Simulation summary

With r2SCAN+rVV10, we obtain for the reaction Ru(chd)(CO)3 → RuC9H8O3* (in which its C bonds to the surface's O; Ru(chd)(CO)3 = tricarbonyl(1,3-cyclohexadiene)ruthenium) on disordered RuO2 layer on Ru(0001), with 3.8 OH per nm² (a model of ruthenium's native oxide) (1.57 nm² supercell) (remark: not checked against measurements; one patch of a glass that a learned potential made) an energy of the adsorbed products relative to the separated reactants of -1.63 eV. Calculations on the reaction O-H* + HfCpCl3 → O-HfCl3* + CpH (HfCpCl3 = trichloro(cyclopentadienyl)hafnium) at a full inhibitor layer of acetylacetone (enol) (bound by Hacac + OH* → C5H7O2* + H2O; 3.3 per nm²), less one molecule per cell, on amorphous HfO2 with 6.7 OH per nm² (1.19 nm² cell, gas at 10 Pa) with transition-state theory on optB88-vdW//r2SCAN+rVV10 (remark: not checked against measurements; one patch of a glass that a learned potential made; with estimated vibrations) yield a log10 of the forward rate constant from the adsorbed state (s⁻¹) at 250 °C of -0.1. Calculations on the reaction MoO2(acac)2 → MoO(acac)2* + O* (MoO2(acac)2 = bis(acetylacetonato)dioxomolybdenum) at a full inhibitor layer of butanethiol (bound by BuSH → C4H9S* + ½ H2; 6.1 per nm²), less one molecule per cell, on clean (110) facet of W (surface cell area 1.48 nm², p = 10 Pa) with transition-state theory on optB88-vdW//r2SCAN+rVV10 (remark: not checked against measurements; from a constrained structure, not a true saddle; the inhibitors move aside, over an unknown barrier; the product can fall back, so it assumes a further step that takes 1 s; the reference layer relaxed to a lower form; the top may be a constrained point on the way into the layer; with estimated vibrations) yield a log10(net TOF / s⁻¹) at 150 °C, without competing reactions of -35.2, a log10(net TOF / s⁻¹) at 250 °C, without competing reactions of -32.2 and a log10(net TOF / s⁻¹) at 350 °C, without competing reactions of -30.1. With transition-state theory on optB88-vdW//r2SCAN+rVV10, we obtain for (cyclopentadienyl)tris(dimethylamido)hafnium adsorbed on a full inhibitor layer of octylphosphonic acid (bound by OctPO3H2 + OH* → PC8H18O3* + H2O; 4.1 per nm²) on amorphous SiO2 with 4.1 OH/nm² (1.45 nm² supercell) (remark: not checked against measurements; one patch of a glass that a learned potential made; the slab has a lower form; with estimated vibrations) a log10 of the molecular desorption rate constant in s⁻¹ at 150 °C of 8.9, a log10 of the molecular desorption rate constant in s⁻¹ at 250 °C of 10.9 and a log10 of the molecular desorption rate constant in s⁻¹ at 350 °C of 12.2. Calculations on the reaction O-H* + WOCl4 → O-WOCl3* + HCl at a full inhibitor layer of aniline (bound by aniline + OH* → C6H6N* + H2O; 4.5 per nm²), less one molecule per cell, on amorphous Al2O3 with 7.2 OH per nm² (1.11 nm² cell, gas at 10 Pa) with transition-state theory on optB88-vdW//r2SCAN+rVV10 (remark: not checked against measurements; from a constrained structure, not a true saddle; one patch of a glass that a learned potential made; the slab has a lower form; the true top may be higher; with estimated vibrations) yield a log10(net TOF / s⁻¹) at 250 °C, without competing reactions of -12.3, a log10(net TOF / s⁻¹) at 400 °C, without competing reactions of -9.7 and a log10(net TOF / s⁻¹) at 550 °C, without competing reactions of -8.0. With transition-state theory on optB88-vdW//r2SCAN+rVV10, we obtain for the reaction HfCl4 → HfCl3* + Cl* at a full inhibitor layer of pyridine (bound by pyridine → C5H4N* + ½ H2; 5.2 per nm²) on bare cubic-phase TaN(100) with a distortion (surface cell area 1.54 nm², p = 10 Pa) (remark: not checked against measurements; from a constrained structure, not a true saddle; the ideal slab's distortion is peculiar to this cell; the reference layer relaxed to a lower form; the top may be a constrained point on the way into the layer; with estimated vibrations) a log10(k_rev/s⁻¹) at 250 °C of 7.6. With transition-state theory on r2SCAN+rVV10, we obtain for the reaction [C6H6N]* + Ru(acac)2(CO)2 → acac* + [C6H6N]Ru(acac)(CO)2 (Ru(acac)2(CO)2 = bis(acetylacetonato)dicarbonylruthenium) at a full inhibitor layer of aniline (bound by aniline → C6H6N* + ½ H2; 5.4 per nm²) on clean (111) facet of Cu (surface cell area 1.48 nm², p = 10 Pa) (remark: not checked against measurements; a surface atom is drawn up, over an unknown barrier; from a constrained structure, not a true saddle; with estimated vibrations) an Arrhenius parameter Ea for the rate constant from the adsorbed state at 250 °C of 3.23 eV, a log10 of the attempt frequency for reaction from the adsorbed state in s⁻¹ at 250 °C of 12.8, a log10 of the forward rate constant from the adsorbed state (s⁻¹) at 250 °C of -18.2 and a log10 of the reactive sticking probability at 250 °C of -33.0. With HSE06-D3(BJ)//r2SCAN+rVV10, we obtain for the reaction C6H11* + H2 → C6H12 + H* at a full inhibitor layer of 3-hexyne (bound by hexyne + H* → C6H11*; 2.7 per nm²) on a-MoO3 surface (4.1 OH nm⁻²) representing the native oxide of molybdenum (1.46 nm² supercell) (remark: r2SCAN+rVV10 missed its lab check on layers' densities and losses; one patch of a glass that a learned potential made) a barrier height measured from the adsorbed state of 1.75 eV, a TS energy relative to separated reactants of 1.63 eV and an energy of the separated products relative to the separated reactants of -0.22 eV.